DFT results

intermetallic Mg2Sc2Pt3 (R-3m), (0001) biaxial strain, ε = +1.5% by SCAN+rVV10 → volume per atom 18.4 Å3/atom
Ba2La2O5 (P21/c), -0.75% biaxial strain in the (001) plane by r2SCAN → volume per atom 18.0 Å3/atom
intermetallic Mg2CoSn (P6_3/mmc), (0001) biaxial strain, ε = +1% by MVS → DOS within ~0.2 eV of E_F 0.585 states/eV per atom
intermetallic Mo5Ag3 (C2/m) by PET-OMat-S (machine-learned potential) (remark: without LO-TO splitting) → highest phonon wavenumber at q = 0 (without LO–TO splitting) 223 cm^-1
ordered In0.25Ga0.5Al0.25As (I-4) by HSE06 → ρ_calc 5.012 g/cc, mean nearest-neighbour (NN) spacing 2.478 Å, cell length a 5.778 Å, length of lattice vector c 11.53 Å, mean distance d_avg of the 4 nearest atoms from the As site 2.502 Å
MgZn5S3Te3 (P3m1) by MACE-MPA-0 (machine-learned potential) → E_f -0.64 eV per atom
intermetallic SrCoCdGa2 (P4/mmm) by MACE-MPA-0 (machine-learned potential) → G_VRH 31.40 GPa, Hill Young's modulus E_H 80.75 GPa, elastic tensor component C11 162.8 GPa, elastic tensor component C12 21.48 GPa, elastic tensor component C13 12.09 GPa, elastic tensor component C33 150.1 GPa
BaLaFeTaO6 (I-4) by vdW-DF2 → magnetic moment per atom 0.40 μ_B/atom
intermetallic RhIn2 (Fm-3m) by HSE06 → B_0 105 GPa
intermetallic Ni2Pt (P-3m1) by PBEsol → elastic tensor component C12 178.6 GPa, elastic tensor component C13 146.7 GPa, elastic tensor component C33 395.2 GPa, elastic tensor component C44 92.12 GPa, largest atomic spin magnetic moment 0.713 μ_B, Poisson's ratio (Hill) 0.308
FePdCu2 (I-4m2) by TASK → calculated bandgap energy 0.00 eV
iridium carbide (Ir2C) (Pnnm) by r2SCAN → volume per atom 12.1 Å3/atom
Ti6Pb2O (P-3m1) by r2SCAN → DOS within ~0.2 eV of E_F 0.853 states/eV per atom
intermetallic Mn6Fe3Co2Ni (Cm), (001) biaxial strain, ε = +1.5% by HSE06 → volume per atom 10.1 Å3/atom
intermetallic FeNi2Al3 (P4/mmm) by WC (remark: doubtful: it includes the strain energy of another functional's geometry) → E_f -0.58 eV per atom
CaRuO4 (I41/amd) by HSE06 → calculated bandgap energy 2.45 eV